Calculated properties

At the r²SCAN-D4/SMD//B3LYP-D4 level, the splitting of the germanium model compound GeH(GeH3)2-GeH3 at the Ge-Ge bond by the HF2⁻ anion in water (3 more waters included explicitly, 1 mol dm⁻³ etchant, proceeds directly with no adduct) (remark: this method missed its lab check) shows a G_rel of the reactant complex (RC) at 25 °C, with the infinitely separated reactants set to zero of 26.4 kJ/mol, a Gibbs energy of the transition state relative to the separated reactants (Ge-F forms, Ge-Ge breaks and H transfer, 25 °C) of 157.0 kJ/mol and a Gibbs energy ΔG of the post-reactive complex relative to the reactants at infinite separation (25 °C) of 49.1 kJ/mol.
At the LC-ωPBE-D3(BJ)/SMD//B3LYP-D4 level, the aqueous cleavage of the W-O bond of WO2(OH)-OWO2OH (a cluster model of WO3) by HBr (3 further explicit waters, etchant at 1 mol/L, its parts already together, a path on which the metal first binds the new group) (remark: this method missed its lab check; includes the metal's uptake of water; the metal may hold too few waters; forms with a further bridge, which can be much lower, were left out) shows a G_rel of the reactant complex (RC) at 25 °C, with the infinitely separated reactants set to zero of -20.4 kJ/mol, a G(TS1) − G(separated reactants) for W–Br formation at 25 °C of 27.1 kJ/mol, an intermediate free energy referenced to the free reactants (bond not yet broken, entering group other than water bonded to the metal, 25 °C) of -20.4 kJ/mol, a Gibbs energy of the W–O cleavage transition state (TS2) at 25 °C measured from the reactants at infinite separation of 12.5 kJ/mol and a Gibbs energy ΔG of the post-reactive complex relative to the reactants at infinite separation (25 °C) of -7.0 kJ/mol.
According to ωB97M-V/SMD//B3LYP-D4, the aqueous cleavage of the Zr-O bond of Zr(OH)2F-OZr(OH)3 (a cluster model of ZrO2) by F⁻ (3 further explicit waters, etchant at 1 mol/L, a path on which the metal first binds the new group) (remark: this method missed its lab check; includes the metal's uptake of water; the metal may hold too few waters; forms with a further bridge, which can be much lower, were left out) has a G_rel of the reactant complex (RC) at 25 °C, with the infinitely separated reactants set to zero of -36.1 kJ/mol, a ΔG_TS1 referenced to the separate reactants (Zr–F bond making and H transfer, T = 25 °C) of -23.3 kJ/mol, an intermediate free energy referenced to the free reactants (bond not yet broken, entering group other than water bonded to the metal, 25 °C) of -117.0 kJ/mol, a Gibbs energy of the Zr–O cleavage transition state (TS2) at 25 °C measured from the reactants at infinite separation of -60.5 kJ/mol and a Gibbs energy ΔG of the post-reactive complex relative to the reactants at infinite separation (25 °C) of -69.3 kJ/mol.
At the PBE0-D3(BJ)/SMD//B3LYP-D4 level, H3PO4 attack on SiH(OSiH3)2–OSiH3 (molecular model of hydridosilsesquioxane) in water with cleavage of the Si–O bond (3 additional explicit water molecules, 1 M etchant, associative mechanism) (remark: this method missed its lab check) shows a G_rel of the reactant complex (RC) at 25 °C, with the infinitely separated reactants set to zero of 31.7 kJ/mol, a G(TS1) − G(separated reactants) for Si–O formation at 25 °C of 73.9 kJ/mol, a ΔG(separated reactants → intermediate adduct) at 25 °C of 68.7 kJ/mol and a Gibbs energy ΔG of the post-reactive complex relative to the reactants at infinite separation (25 °C) of 21.6 kJ/mol.
According to PBE0-D3(BJ)/SMD//B3LYP-D4, the aqueous cleavage of the Si-N bond of Si(NH2)(OH)2-N(SiH3)2 (a cluster model of silicon nitride) by water (3 further explicit waters, in pure water, associative path) (remark: this method missed its lab check) has a G_rel of the reactant complex (RC) at 25 °C, with the infinitely separated reactants set to zero of 8.2 kJ/mol, a Gibbs free energy of the first transition state (Si-O bond formation and 2 H transfers) relative to the separated reactants at 25 °C of 54.1 kJ/mol, a G(first intermediate, adduct) − G(separated reactants) at 25 °C of 4.3 kJ/mol, a second-intermediate free energy referenced to the free reactants (adduct, 25 °C) of 53.7 kJ/mol and a Gibbs energy ΔG of the post-reactive complex relative to the reactants at infinite separation (25 °C) of -30.6 kJ/mol.
At the ωB97M-V/SMD//B3LYP-D4 level, the aqueous cleavage of the Ta-N bond of TaO(OH)2-NHTaO(OH)2 (a cluster model of the oxidised surface of a nitride of Ta) by HO2⁻ (keeping its O-O bond) (3 further explicit waters, etchant at 1 mol/L, a path on which the metal first binds the new group) (remark: this method missed its lab check; includes the metal's uptake of water; the metal may hold too few waters; forms with a further bridge, which can be much lower, were left out) shows a G_rel of the reactant complex (RC) at 25 °C, with the infinitely separated reactants set to zero of -159.9 kJ/mol, a ΔG_TS1 referenced to the separate reactants (Ta–O bond making and H transfer, T = 25 °C) of -109.9 kJ/mol, an intermediate free energy referenced to the free reactants (bond not yet broken, entering group other than water bonded to the metal, 25 °C) of -174.7 kJ/mol, a Gibbs energy of the Ta–N cleavage transition state (TS2) at 25 °C measured from the reactants at infinite separation of -127.6 kJ/mol and a Gibbs energy ΔG of the post-reactive complex relative to the reactants at infinite separation (25 °C) of -176.0 kJ/mol.
At the ωB97M-V/SMD//B3LYP-D4 level, the Si–O bond-breaking reaction of Si(OH)3-OSn(OH)3 (a molecular model of tin silicate) with HF and H3O⁺ acting together in water (associative reaction path, 1 M etchant as a preformed complex, 3 added explicit waters) (remark: this method missed its lab check; includes the metal's uptake of water; the metal may hold too few waters; forms with a further bridge, which can be much lower, were left out) shows a G_rel of the reactant complex (RC) at 25 °C, with the infinitely separated reactants set to zero of -70.2 kJ/mol, a ΔG_TS1 referenced to the separate reactants (Si–F bond making and H transfer, T = 25 °C) of -26.3 kJ/mol, a G(first intermediate, adduct) − G(separated reactants) at 25 °C of -39.5 kJ/mol, a Gibbs energy ΔG at 25 °C of transition state 2 (2 hydrogen transfers) referenced to infinitely separated reactants of -28.5 kJ/mol, a second-intermediate free energy referenced to the free reactants (adduct, 25 °C) of -59.8 kJ/mol and a relative Gibbs energy of TS3 (Si-O scission, 25 °C, separated reactants = 0) of -44.3 kJ/mol.
According to PBE0-D3(BJ)/SMD//B3LYP-D4, aqueous-phase oxidation by H2O2 of the Si-H bond in silicon modeled as a Si(SiH3)3-H cluster (explicit solvation by 3 extra waters, 1 molar etchant, oxidation in more than one elementary step) (remark: this method missed its lab check) has a G_rel of the reactant complex (RC) at 25 °C, with the infinitely separated reactants set to zero of 31.3 kJ/mol, a Gibbs free energy of the first transition state (Si-O bond formation and 2 H transfers) relative to the separated reactants at 25 °C of 109.1 kJ/mol, a ΔG(separated reactants → intermediate adduct) at 25 °C of 107.4 kJ/mol, a free energy of the second transition state (formation of the H-O bond with cleavage of the Si-H and O-O bonds) with respect to the isolated reactants at 25 °C of 140.0 kJ/mol and a Gibbs energy ΔG of the post-reactive complex relative to the reactants at infinite separation (25 °C) of -377.7 kJ/mol.
According to LC-ωPBE-D3(BJ)/SMD//B3LYP-D4, the aqueous cleavage of the Si-O bond of Si(OH)3-OH by H2PO4⁻ (3 further explicit waters, etchant at 1 mol/L, associative path) (remark: this method missed its lab check) has a G_rel of the reactant complex (RC) at 25 °C, with the infinitely separated reactants set to zero of 9.3 kJ/mol, a ΔG_TS1 referenced to the separate reactants (Si–O bond making and H transfer, T = 25 °C) of 55.3 kJ/mol, a ΔG(separated reactants → intermediate adduct) at 25 °C of 45.2 kJ/mol, a Gibbs energy of the Si–O cleavage transition state (TS2) at 25 °C measured from the reactants at infinite separation of 54.0 kJ/mol and a Gibbs energy ΔG of the post-reactive complex relative to the reactants at infinite separation (25 °C) of 1.7 kJ/mol.
At the ωB97M-V/SMD//B3LYP-D4 level, the breaking of the Ge-Si bond in a cluster model of SiGe, GeH(SiH3)2-SiH3, on reaction with F⁻ in the aqueous phase (3 more waters included explicitly, 1 mol dm⁻³ etchant, proceeds directly with no adduct) (remark: this method missed its lab check) shows a G_rel of the reactant complex (RC) at 25 °C, with the infinitely separated reactants set to zero of 35.4 kJ/mol, a Gibbs energy of the first transition state relative to the separated reactants (Ge-F forms, Ge-O forms and Ge-Si breaks, 25 °C) of 173.3 kJ/mol, a ΔG of the intermediate vs. separated reactants (bond broken, new group bound to the center, 25 °C) of 168.7 kJ/mol, a Gibbs free energy change from the isolated reactants to the second transition state (hydrogen transfer) at 25 °C of 173.5 kJ/mol and a Gibbs energy ΔG of the post-reactive complex relative to the reactants at infinite separation (25 °C) of 57.9 kJ/mol.
According to ωB97M-V/SMD//B3LYP-D4, the scission of the germanium–oxygen bond in Ge(OH)3-OSiH3 (a molecular model for the oxide of SiGe) by H3PO4 in water (3 additional explicit water molecules, 1 M etchant, associative mechanism) (remark: this method missed its lab check) has a G_rel of the reactant complex (RC) at 25 °C, with the infinitely separated reactants set to zero of 17.7 kJ/mol, a G(TS1) − G(separated reactants) for Ge–O formation at 25 °C of 29.4 kJ/mol, a G(first intermediate, adduct) − G(separated reactants) at 25 °C of 17.3 kJ/mol, a Gibbs free energy change from the isolated reactants to the second transition state (hydrogen transfer) at 25 °C of 38.9 kJ/mol, a second-intermediate free energy referenced to the free reactants (adduct, 25 °C) of 36.1 kJ/mol and a Gibbs energy ΔG of the post-reactive complex relative to the reactants at infinite separation (25 °C) of 22.8 kJ/mol.
At the r²SCAN-D4/SMD//B3LYP-D4 level, the aqueous cleavage of the B-N bond of B(OH)2-NHB(NH2)2 (a cluster model of boron nitride) by HF2⁻ (3 additional explicit water molecules, 1 M etchant, associative mechanism) (remark: this method missed its lab check) shows a G_rel of the reactant complex (RC) at 25 °C, with the infinitely separated reactants set to zero of 16.3 kJ/mol, a G(TS1) − G(separated reactants) for B–F formation at 25 °C of 51.4 kJ/mol, a G(first intermediate, adduct) − G(separated reactants) at 25 °C of 25.5 kJ/mol, a Gibbs energy ΔG at 25 °C of transition state 2 (2 hydrogen transfers) referenced to infinitely separated reactants of 41.4 kJ/mol, a second-intermediate free energy referenced to the free reactants (adduct, 25 °C) of 0.3 kJ/mol and a relative Gibbs energy of TS3 (B-N scission, 25 °C, separated reactants = 0) of 18.8 kJ/mol.
According to ωB97M-V/C-PCM//B3LYP-D4, OH⁻ attack on Si(OH)F2-H in water leading to Si–H cleavage (3 additional explicit water molecules, 1 M etchant, associative mechanism) (remark: this method missed its lab check) has a G_rel of the reactant complex (RC) at 25 °C, with the infinitely separated reactants set to zero of -42.0 kJ/mol, a Gibbs free energy of the first transition state (Si-O bond formation and 2 H transfers) relative to the separated reactants at 25 °C of 8.5 kJ/mol, a G(first intermediate, adduct) − G(separated reactants) at 25 °C of -59.8 kJ/mol, a Gibbs energy of the Si–H cleavage transition state (TS2) at 25 °C measured from the reactants at infinite separation of 14.8 kJ/mol, a Gibbs free energy of the second intermediate (bond cleaved, new group on the central atom) relative to the separated reactants at 25 °C of -2.5 kJ/mol and a TS3 Gibbs energy vs. free reactants (2 H transfers, 25 °C) of 4.9 kJ/mol.
At the ωB97M-V/C-PCM//B3LYP-D4 level, the aqueous cleavage of the Si-N bond of Si(OH)3-N(SiH3)2 (a cluster model of silicon nitride) by OH⁻ with N(CH3)4⁺ (3 further explicit waters, etchant at 1 mol/L, its parts already together, associative path) (remark: this method missed its lab check) shows a G_rel of the reactant complex (RC) at 25 °C, with the infinitely separated reactants set to zero of -36.0 kJ/mol, a G(TS1) − G(separated reactants) for Si–O formation at 25 °C of 24.0 kJ/mol, a ΔG(separated reactants → intermediate adduct) at 25 °C of -3.2 kJ/mol, a Gibbs free energy of TS2 (Si–N bond cleavage with H transfer) relative to the separated reactants at 25 °C of 39.8 kJ/mol and a Gibbs energy ΔG of the post-reactive complex relative to the reactants at infinite separation (25 °C) of -51.9 kJ/mol.
At the ωB97M-V/SMD//B3LYP-D4 level, the aqueous cleavage of the Al-N bond of [Al(OH)3-NH2]⁻ (a cluster model of AlN in an alkali) by F⁻ (3 added explicit waters, c(etchant) = 1 mol/L, via initial addition of the new group to the metal) (remark: this method missed its lab check; continuum solvation is poor at so high a charge; includes the metal's uptake of water; the metal may hold too few waters) shows a G_rel of the reactant complex (RC) at 25 °C, with the infinitely separated reactants set to zero of -9.8 kJ/mol, a G(TS1) − G(separated reactants) for Al–F formation at 25 °C of 28.9 kJ/mol, an intermediate free energy referenced to the free reactants (bond not yet broken, entering group other than water bonded to the metal, 25 °C) of -4.6 kJ/mol, a Gibbs energy of the Al–N cleavage transition state (TS2) at 25 °C measured from the reactants at infinite separation of 4.4 kJ/mol and a Gibbs energy ΔG of the post-reactive complex relative to the reactants at infinite separation (25 °C) of -15.1 kJ/mol.
According to ωB97M-V/SMD//B3LYP-D4, the aqueous-phase reaction in which H2O2 oxidizes the Ge-H bond of a Ge(SiH3)3-H cluster used to model SiGe (3 additional explicit water molecules, 1 M etchant, single-step oxidation) (remark: this method missed its lab check) has a G_rel of the reactant complex (RC) at 25 °C, with the infinitely separated reactants set to zero of 29.6 kJ/mol and a Gibbs energy ΔG of the post-reactive complex relative to the reactants at infinite separation (25 °C) of -326.6 kJ/mol.